Crystal  Symmetry  Case  Method  Remark  Result
IGZO (InGaZnO4)  P2/m  Al-Si pair (Al_Ga–Si_Ga), Ga and Zn ordered in rows, charge +1, C1 but nearly Cs symmetry, local vibrational mode: the highest of 6, mainly a stretch of O-Si  RPBE at r²SCAN's lattice  its lab check passed, but had no case like this  vibrational frequency in the harmonic approximation 895 cm-1
Mo2N  I41/amd  free-standing 0.4 nm thick (001) film, 6 atomic layers, 300 K, current along the more conductive in-plane <100> axis  PBEsol + non-self-consistent spin-orbit coupling on rescaled r²SCAN geometries  not checked against measurements  ballistic conductance per unit width 5.10 G₀/nm; ballistic electrical conductance divided by cross-section area 1.00 ×10¹⁵ S/m²; ballistic G/A as a fraction of the bulk value 1.07; conductivity normalised by its bulk value at the same constant τ 1.46
reaction Rh(cod)(Cp)* → Rh(cod)* + (Cp)* on Rh(211)  -  cod: 1,5-cyclooctadiene  rev-vdW-DF2  this method missed its lab check  activation barrier relative to the adsorbed reactant 0.24 eV; transition-state energy relative to the gas-phase reactant -2.93 eV
the aqueous conversion of [Cu(C6H4O2)(OH)(H2O)]⁻ (square planar, doublet, ligand bound by 2 phenolic O) to [Cu(C6H4O2)(OH)]⁻ (T-shaped, doublet, ligand bound by 2 phenolic O)  -  balanced by liquid water; ligand, in any protonation state: catecholate  ωB97M-V/SMD//B3LYP-D4 with no outer waters  not checked against measurements  standard Gibbs energy change (ΔG°, 25 °C) 22.4 kJ/mol
amorphous Al2O3 with 7.2 OH/nm²  -  reaction [C6H6N]* + Ru(tmm)(CO)3 → [C6H6N]Ru(tmm)(CO)2* + CO (Ru(tmm)(CO)3 = tricarbonyl(trimethylenemethane)ruthenium) at a full inhibitor layer of aniline (bound by aniline + OH* → C6H6N* + H2O; 4.5 per nm²), 1.11 nm² cell  r²SCAN+rVV10  not checked against measurements; from a constrained structure, not a true saddle; one patch of a glass that a learned potential made; the slab has a lower form  ETS relative to the separated reactants 6.69 eV; barrier height measured from the adsorbed state 7.17 eV
O vacancy in amorphous In–Ga–Zn–O with a cation ratio In:Ga:Zn of 5:1:3  -  168-atom sample no. 1  DD-PBE0  a learned potential made the glass; not checked against measurements; a lower path may be missing  long-range Em from the lowest-energy site in the +2 charge state 1.23 eV
4-layer MoSe2 slab with the stacking sequence AbA/BcB/CaC/BcB  -  sites lettered from the bottom, anions in capitals  rev-vdW-DF2 with spin-orbit coupling  not checked against measurements  projected weight of the lowest-energy conduction band state on layer 1 from the bottom 27 %; projected weight of the lowest-energy conduction band state on layer 2 from the bottom 39 %; projected weight of the lowest-energy conduction band state on layer 3 from the bottom 24 %; projected weight of the lowest-energy conduction band state on layer 4 from the bottom 11 %
Rh(CO)2 + F⁺ + 2e⁻ channel in the electron ionization of gas-phase RhF(CO)2  -  -  PBE0-D3(BJ)//ωB97X-D3(BJ)  not checked against measurements  0 K thermochemical threshold energy 21.73 eV
slab model of the antipolar orthorhombic Pbca HfO2 (100) surface (free-standing, 6 cation layers)  -  indexed on a 10.0 × 5.2 × 5.0 Å cell, with 1 × (O replaced by 2 F) on each face per 26 Å² cell  r²SCAN on r²SCAN+rVV10 geometries  not checked against measurements  surface formation energy (mean of both faces, relative to the crystal and free HF and H2O at 0 K) 0.46 J/m2; E_rel w.r.t. bulk monoclinic P21/c, HF(g) and H2O(g) at 0 K 169.0 meV per cation; relative energy of the parent bulk polymorph, referenced to bulk monoclinic P21/c 44.1 meV per cation; oxygen-to-fluorine substitution energy of the bare film per O replaced by 2 F (reactant HF, byproduct H2O, negative if favorable) -2.717 eV; magnitude of the vacuum-level offset between the two faces 0.00 eV
gallium nitride (GaN)  -  Ga vacancy defect, charge -1, spin 1, about Cs symmetry, nucleus: Ga with 4 N at 1.86 to 1.97 Å, 3.87 Å from the atom with the most spin  DD-PBE0 on HSE06 geometries  -  e²qQ/h for ⁶⁹Ga -26.8 MHz; atomic spin population (Voronoi partitioning) -0.002 electrons
nickel monoaluminide (NiAl)  Pm-3m  under a constant hydrostatic pressure of 4 GPa, in tension along [100], other stresses relaxed, stress and strain counted from the hydrostatic state  r2SCAN  past the first instability in r2SCAN  dilatation at 55% applied strain in tension 20.9 %; dilatation at 57.5% applied strain in tension 22.5 %; dilatation at 60% applied strain in tension 24.2 %; dilatation at 62.5% applied strain in tension 25.9 %; dilatation at 65% applied strain in tension 27.5 %; dilatation at 67.5% applied strain in tension 29.0 %
reaction Ru(C2H5)Cp(CO)2* → Ru(C2H5)(CO)2* + (Cp)* on Ru(0001) precovered with 7.5 NH per nm²  -  1.59 nm² cell  harmonic transition-state theory on rev-vdW-DF2  this method missed its lab check on clean surfaces' barriers; may be too fast, as any rise to the separated fragments isn't counted  base-10 logarithm of the forward reaction rate constant in s⁻¹ at 200 °C -2.8; base-10 logarithm of the forward reaction rate constant in s⁻¹ at 300 °C 0.3; base-10 logarithm of the forward reaction rate constant in s⁻¹ at 400 °C 2.5; log10(reaction probability per collision from the gas) at 300 °C, site blocking by the layer ignored -2.9
a-InGaZnO (In:Ga:Zn = 3:1:1)  -  O atom (neighbours In at 2.12 Å (which has 6 O), In at 2.13 Å (6 O), In at 2.14 Å (4 O); 2.59 Å from the defect) at interstitial H (charge -1; as H on metal; nearest metals In at 1.8 Å, Ga at 1.9 Å, In at 2.8 Å, In at 3.0 Å and In at 3.2 Å)  LAK ΔSCF on r²SCAN geometries  not checked against measurements; a learned potential made the glass; usually not the lowest form at this charge; without the cell's charged background, about 0.2 eV higher per unit of positive charge  O 1s core-level binding energy shift relative to the O average in the defect-free film -0.73 eV
bare Si(100), with buckled dimers (p(2×2))  -  reaction InMe3 → InMe2* + Me* (dissociative adsorption), 1.18 nm² cell  RPBE//r²SCAN+rVV10  not checked against measurements  product energy relative to the isolated reactants -2.23 eV; reaction energy (from the separated reactants to the product, at the best site found) -2.20 eV
WF6 adsorbed on amorphous SiO2 with 4.1 OH per nm²  -  coverage 0.69 per nm², intact  r²SCAN+rVV10  one small patch, and a learned potential made the glass; the surface is metastable, as it has a lower form; at best metastable, as a reacted form is lower in r2SCAN+rVV10  sum of the net atomic Bader charges over the adsorbate -0.02 e; change in vacuum level on adsorption -0.04 eV
a regular Si-Si bond with added 2 F near the interface of SiO2 on Si(001) (model 3)  -  1.6 Å into the Si from interface 1  HSE06  one site in one model; not checked against measurements  binding energy (positive if bound) relative to 2 separate atoms of interstitial F 8.1 Å into the Si (Fermi level at the VBM of Si) 2.58 eV; binding energy (positive if bound) relative to 2 separate atoms of interstitial F 8.1 Å into the Si (Fermi level at mid-gap of Si) 3.71 eV; binding energy (positive if bound) relative to 2 separate atoms of interstitial F 8.1 Å into the Si (Fermi level at the CBM of Si) 3.95 eV
aluminum nitride (AlN)  -  Os replacing Al, charge +1, atom: Al with 4 N at 1.88 to 1.99 Å, 4.7 Å from the defect  r2SCAN  -  QTAIM atomic charge of Al in the ground state 2.40 e; Δq_Bader(Al) relative to the pristine bulk 0.00 e
near-interface Ga dangling bond backed by three N, SiO2 on GaN(1-100)  -  0.6 Å into the GaN from interface 1  HSE06  one site in one model  spin-only total magnetic moment of the supercell, charge state 0 1 Bohr magnetons; closest-neighbor bond length of the Ga atom, to N, charge state 0 1.988 Å; intrinsic atomic orbital charge, Ga atom, q = 0 0.60 e; max. Hirshfeld spin per atom (Ga, q = 0) 0.53 Bohr magnetons
the aqueous cleavage of the Si-Cl bond of SiCl3-Cl by water (helped by HF)  -  3 further explicit waters, etchant at 1 mol/L, associative path  ωB97M-V/SMD//B3LYP-D4  this method missed its lab check  Eel(INT3, adduct) − Eel(separated reactants) -42.7 kJ/mol; relative electronic energy of TS4 (Si–Cl bond breaking, separated reactants set to zero) -34.3 kJ/mol; product complex (PC) electronic energy relative to infinitely separated reactants -79.2 kJ/mol
scandium trialuminide (Al3Sc)  Pm-3m  V_Al–I complex, I next to 4 Sc and 8 Al  RPBE on rescaled r²SCAN geometries  not checked against measurements; the small cell strains the interstitial, raising its energy  binding energy of interstitial iodine to the vacancy excluding ZPE (positive for attraction) 3.66 eV; trapping energy of interstitial iodine at the vacancy (positive if trapping is favourable, including r2SCAN zero-point energy) 3.66 eV
erbium-doped wurtzite AlN (4.17% of cation sites)  -  stress-free, one quasi-random Al46Er2N48 cell  r2SCAN  the same calculation in r2SCAN+rVV10 missed its lab check  high-frequency dielectric constant perpendicular to the c axis 4.31; electronic contribution-only relative permittivity ε∞,33, 3 ∥ c 4.48
bulk NiF2  P42/mnm  etch reaction NiF2(s) + 2 HCl(g) → NiCl2(g) + 2 HF(g)  RPBE//r²SCAN+rVV10  only r2SCAN+rVV10 has a lab check's verdict  overall reaction energy per atom removed 0.44 eV
polar orthorhombic ZrO2 (space group Pca2_1) with 6.25% of the cations replaced by Ta and 3.12% of the anions replaced by N  -  stress-free, one quasi-random Zr30Ta2O62N2 cell  LDA  not checked against measurements  direction-averaged optical permittivity 5.69
platinum silicide (PtSi)  Pnma  suspended 0.46 nm diameter [010]-oriented nanowire, 4 atoms per repeat, as Pt2Si2, 300 K, current along the wire  PBEsol on rescaled r²SCAN geometries  not checked against measurements; the relaxation wasn't fully converged; functionals differ widely on its moments; its moments gain little, and may vanish with more k-points; another spin state competes  ballistic conductance at -0.2 eV relative to the Fermi level 3.10 G₀; ballistic conductance at -0.1 eV relative to the Fermi level 3.89 G₀; ballistic conductance at +0.1 eV relative to the Fermi level 4.94 G₀; ballistic conductance at +0.2 eV relative to the Fermi level 4.04 G₀